DFT results

Si dangling bond (backed by two O and one Si) with added CH3 near the interface of SiO2 on Si(001) (model 2), 0.9 Å into the amorphous SiO2 from interface 1 by HISS (remark: one site in one model; a nearby site is lower; a lower state of another sort isn't counted; the site was built around H, so may be tight; a lower structure may be missing; its depth differs with its charge; not checked against measurements) => BE relative to a free CH3 radical (positive = bound), charge state 0 initial and final 3.47 eV